First-principles data

| compound | space group | system | method | distance from oxygen to the furthest atom in its first coordination sphere [angstrom] | out-of-plane strain normal to (100) [%] |
|---|---|---|---|---|---|
| AlNbO4 | P2/c, #13 | under biaxial strain of -1% in the (100) plane | r2SCAN | 2.153 | 0.919 |